Calculated properties

Crystal & Space group & Theory & Remark & Formation energy [eV atom⁻¹] \\
\hline
NaLiLaScTe4 & P2/m & r2SCAN+rVV10 & doubtful: it includes the strain energy of another functional's geometry & -1.5 \\
BeZn$_3$Se$_4$ & P-4m2 & PBEsol & - & -0.7 \\
Ni5Al3 & Im-3m & RPA@PBEsol & doubtful: it includes the strain energy of another functional's geometry & -0.5 \\
YSc$_2$In$_3$Te$_6$ & C2/m & r2SCAN+rVV10 & - & -1.0 \\
Zr$_4$Si$_2$CN & P-3m1 & PET-OMat-S (machine-learned potential) & - & -1.0 \\
LiTlS & P3m1 & PBEsol & - & -0.7 \\
InGaAl2P2Sb2 & P2 & r2SCAN & - & -0.3 \\
LaPtCu$_4$ & P-6m2 & HSE06 & - & -0.4 \\